harmonic transition-state theory on RPBE//rev-vdW-DF2 run on the reaction CH3C(CH)CC(CH2)CH3* → CH3C(CH)CC(CH)CH3* + H* on Ru(10-11) finished: log10 k_fwd (s⁻¹) at 200 °C = 9.3, log10 k_fwd (s⁻¹) at 300 °C = 10.1, log10 k_fwd (s⁻¹) at 400 °C = 10.6, log10 k_b (s⁻¹ per site, unit coverages) at 300 °C = 5.6